First-principles data

With r2SCAN+rVV10, we obtain for Fe adatom on free-standing monolayer 2H-MoTe₂ (remark: the same atoms are lower as another defect; not checked against measurements) a binding energy of the free neutral atom to the sheet (positive if bound) of 1.67 eV.
Calculations on free-standing h-BN monolayer with an Fe adatom with HSE06 (remark: not checked against measurements) yield a binding energy of the free neutral atom to the sheet (positive if bound) of 0.02 eV.
With r2SCAN+rVV10, we obtain for Ti_ad on free-standing 1L 2H-WS₂ at ε_biax = −2% (remark: the same atoms are lower as another defect; not checked against measurements) a binding energy of the free neutral atom to the sheet (positive if bound) of 1.84 eV.
Calculations on interstitial N inside the layer of free-standing monolayer InSe with HSE06 (remark: not checked against measurements) yield a binding energy of the free neutral atom to the sheet (positive if bound) of 2.06 eV.